Mg2BN2Cl [C2/c] by DFT-r2SCAN → calculated band gap 4.0 eV
monoclinic Sb2Se3O10 [C2/c] by GW (G0W0 from r2SCAN) → calculated band gap 6.0 eV